Calculated properties

[DFT (PBEsol)] amorphous SiO2 with 4.1 OH per nm², band of the bend of CH bonded to two C and Ru (mixed with the C-C stretch of CH bonded to two C and Ru; the highest in wavenumber of 4 such; 2 modes per cell) at the reacting site before the step O-H* + O-Ru(C5H5)* → (O)2Ru* + CpH (earlier: RuCp2 binds at O-H and loses Cp as CpH), 1.5 nm² cell (remark: such values missed their lab check in r2SCAN+rVV10; one small patch, and a learned potential made the glass): ω_harm (intensity-weighted mean) = 1381 cm⁻¹